Compound	System	Theory	Distance from La to O (the 2 nearest O) [Å]	Stretching force constant between La and O (the 2 nearest O) [eV/Å²]	Distance from La to O (the 3rd to 4th nearest O) [Å]	Stretching force constant between La and O (the 3rd to 4th nearest O) [eV/Å²]	Distance from La to O (the 5th to 6th nearest O) [Å]	Stretching force constant between La and O (the 5th to 6th nearest O) [eV/Å²]
cassiterite (SnO2)	La at the Sn position, charge -1	PBEsol	2.27	7.0	2.27	7.6	2.37	4.5